Calculated properties

Sr4Sn2N (space group I41/amd, No. 141) | DFT-r2SCAN | log moment slope with log volume: -0.17 | hydrostatic bulk modulus: 39.8 GPa
Y8CoCu2 (space group C2/m, No. 12) | DFT-r2SCAN | log moment slope with log volume: 1.27 | hydrostatic bulk modulus: 51.6 GPa
Sc4CoGa3 (space group P4/mmm, No. 123) | DFT-r2SCAN | log moment slope with log volume: 1.54 | hydrostatic bulk modulus: 87.3 GPa
MnGaRhO6 (space group P42nm, No. 102) | r2SCAN+U | log moment slope with log volume: 0.76 | hydrostatic bulk modulus: 228 GPa
NbNi12Al3 (space group P4/mmm, No. 123) | DFT-r2SCAN | log moment slope with log volume: 1.19 | hydrostatic bulk modulus: 209 GPa
Ag3MnS4 (space group I-42m) | DFT-r2SCAN | log moment slope with log volume: 2.20 | hydrostatic bulk modulus: 60.6 GPa
Co6Ni5Pt (space group Immm, No. 71) | DFT-r2SCAN | log moment slope with log volume: 0.51 | hydrostatic bulk modulus: 222 GPa
CeCuSe2 (space group P21/c, No. 14) | DFT-r2SCAN | log moment slope with log volume: 0.15 | hydrostatic bulk modulus: 62.6 GPa